DFT results

At the HSE06+D3 level, a 2D sheet of ZrICl (C2/m) (1L) shows a calculated smallest direct gap of 1.294 eV.

At the MACE-MPA-0 (machine-learned potential) level, AgSnGeSe4 (C2) shows a volume of 29.1 Å³/atom.

At the HSE03 level, the (100) Mn2CrCGe surface (I4/mcm) (t_film = 10.4 Å) (remark: doubtful: it includes the strain energy of another functional's geometry) shows a surface energy of 1.15 J/m2.

At the DFT (r2SCAN) level, the (11-20) La4In3 surface (R-3) (t_film = 14.6 Å) shows a mean distance to the nearest neighbour of 3.232 Å, a distance between the film's outermost nuclei of 13.76 Å and a shortest distance between two atoms of 3.143 Å.